First-principles data

formula & method & remark & minimum energy thermochemically required for the reaction at 0 K [eV] \\
\hline
the gas-phase dissociative ionization e⁻ + Sn(OMe)4 → Sn(OMe)3 + OCH3⁺ (rearranged) + 2 e⁻ & ωB97M-V//ωB97X-D3(BJ) & not checked against measurements & 10.22 \\
CF3⁻ formation via B atom loss upon electron attachment to gas-phase B(CF3) & CCSD(T)//ωB97X-D3(BJ) & not checked against measurements & 1.61 \\
gas-phase DI process e⁻ + Pd(O2CH) → Pd + O2CH⁺ + 2e⁻ accompanied by isomerization of the fragment ion & r2SCAN-D4//ωB97X-D3(BJ) & not checked against measurements & 10.94 \\
VI2 + I⁺ + 2e⁻ channel in the electron ionization of gas-phase VI3 & ωB97M-V//ωB97X-D3(BJ) & not checked against measurements; includes a large, rough spin-orbit shift & 12.13 \\
e + HfF4 → F + HfF3+ + 2e (dissociative ionization, gas phase) & r2SCAN-D4//ωB97X-D3(BJ) & not checked against measurements & 14.95 \\
TeBr2 + O⁺ + 2e⁻ channel in the electron ionization of gas-phase TeOBr2 & ωB97M-V//ωB97X-D3(BJ) & not checked against measurements & 17.18 \\
gas-phase dissociative ionization e⁻ + Si(tBu)Cl3 → SiCl3⁺ + tBu + 2 e⁻ & PBE0-D3(BJ)//ωB97X-D3(BJ) & not checked against measurements & 11.39 \\
PbCl + Cl⁺ + 2e⁻ channel in the electron ionization of gas-phase PbCl2 & ωB97M-V//ωB97X-D3(BJ) & not checked against measurements & 16.35 \\